DFT results

With a fit to the RPA's screening (on r2SCAN's bands), we obtain for SnSe5 (C2/m) an inverse range of the screening of 1.21 Å⁻¹.

Calculations on Ga2SiS (I-42d) with a fit to the RPA's screening (on r2SCAN's bands) yield an inverse range of the screening of 1.21 Å⁻¹.